r²SCAN+rVV10 predicts that SrMgLaIn (No. 216) has an E$_f$ of -0.36 eV/atom. HSE gives CrRu5 (Cm) (remark: doubtful: it includes the strain energy of another functional's geometry) an E$_f$ of 0.22 eV/atom. r²SCAN gives YPt$_2$B$_2$C (No. 139) an E$_f$ of -0.72 eV/atom. SCAN+rVV10 gives Pb$_3$SSe$_2$ (No. 15) (remark: doubtful: it includes the strain energy of another functional's geometry) an E$_f$ of -0.58 eV/atom. LDA predicts that Nb$_5$Ru$_6$Pt (No. 71) (remark: doubtful: it includes the strain energy of another functional's geometry) has an E$_f$ of -0.23 eV/atom. HSE predicts that CaSbF$_6$ (No. 148) (remark: doubtful: it includes the strain energy of another functional's geometry) has an E$_f$ of -2.86 eV/atom. HSE predicts that LaAgCuGe$_2$ (No. 119) (remark: doubtful: it includes the strain energy of another functional's geometry) has an E$_f$ of -0.55 eV/atom. r²SCAN predicts that ordered Mg$_{0.125}$Cd$_{0.375}$Hg$_{0.5}$Se (No. 5) (remark: doubtful: it includes the strain energy of another functional's geometry) has an E$_f$ of -0.54 eV/atom. N12 gives ordered RuSi$_{0.125}$Ge$_{0.875}$ (No. 146) (remark: doubtful: it includes the strain energy of another functional's geometry) an E$_f$ of -0.52 eV/atom. SevenNet-0 (machine-learned potential) gives hexagonal Mn3Ge (P63/mmc) an E$_f$ of -0.08 eV/atom. LDA predicts that YSc5C2 (C2/m) (remark: doubtful: it includes the strain energy of another functional's geometry) has an E$_f$ of -0.27 eV/atom. TM gives SrHfPd$_2$ (No. 123) (remark: doubtful: it includes the strain energy of another functional's geometry) an E$_f$ of -0.52 eV/atom. vdW-DF2 gives TiNi3Si8 (R-3m) an E$_f$ of -0.03 eV/atom. r²SCAN gives Ti4FeRu3Al8 (P-43m) an E$_f$ of -0.55 eV/atom. PET-OMat-S (machine-learned potential) predicts that AgPt3Au4Al8 (P1) has an E$_f$ of -0.57 eV/atom. r²SCAN gives CaLaPd$_4$Ga$_2$ (No. 187) an E$_f$ of -0.81 eV/atom. PBEsol+SOC gives Ba$_2$Cd (No. 139) an E$_f$ of -0.23 eV/atom. r²SCAN gives NbNi$_2$Al (No. 123) an E$_f$ of -0.44 eV/atom. r²SCAN+SOC predicts that La$_4$Pd$_2$Ag$_5$ (No. 10) (remark: doubtful: it includes the strain energy of another functional's geometry) has an E$_f$ of -0.43 eV/atom. r²SCAN+D3(BJ) gives CuSbS (No. 62) an E$_f$ of -0.22 eV/atom. WC gives chalcopyrite CuGaS2 (I-42d) (remark: doubtful: it includes the strain energy of another functional's geometry) an E$_f$ of -0.61 eV/atom. MS0 predicts that W$_3$Se$_4$STe (No. 8) (remark: doubtful: it includes the strain energy of another functional's geometry) has an E$_f$ of -0.45 eV/atom. PET-OMAD-S (machine-learned potential) gives In$_2$AlPAs$_2$ (No. 6) an E$_f$ of -0.27 eV/atom. r²SCAN gives Ti2Mn3Si (P63/mmc) an E$_f$ of -0.32 eV/atom. GGA-PBEsol predicts that ordered Mg$_{0.5}$Zn$_{0.5}$SnP$_2$O$_8$ (No. 12) has an E$_f$ of -2.19 eV/atom. r²SCAN+rVV10 predicts that Sc$_3$AsTe (No. 11) has an E$_f$ of -1.21 eV/atom. PET-MAD-S 1.6+D3(BJ) (machine-learned potential) gives a free-standing 2D crystal of SrBiSe$_2$F (No. 129) (1L) an E$_f$ of -1.94 eV/atom. LDA+SOC gives La$_3$RhIn$_4$ (No. 229) (remark: doubtful: it includes the strain energy of another functional's geometry) an E$_f$ of -0.17 eV/atom. GGA-PBEsol predicts that TaMnNi$_3$Rh$_3$ (No. 38) has an E$_f$ of -0.29 eV/atom. r²SCAN predicts that Ti2W2Co3PtSi8 (C2/m) has an E$_f$ of -0.29 eV/atom. r²SCAN predicts that Zr$_2$Pt$_{12}$CuAg (No. 139) has an E$_f$ of -0.61 eV/atom. HSE predicts that Fe$_6$Ga$_2$B (No. 189) (remark: doubtful) has an E$_f$ of -0.11 eV/atom.